First-principles data

At the r2SCAN+rVV10 level, non-crystalline GaInTeSe (atomic ratio Ga:In:Te:Se = 13:9:14:64) (remark: a learned potential made the glass) shows a material density of 4.898 g/cm³, an elastic modulus (E) of 22.0 GPa, a bond length averaged over all bonds of 2.537 Å and an energy of formation ΔEf of -0.278 eV per atom.

At the r2SCAN+D3 level, amorphous As18Te82 (remark: a learned potential made the glass) shows a theoretical gap without tail states of 0.87 eV.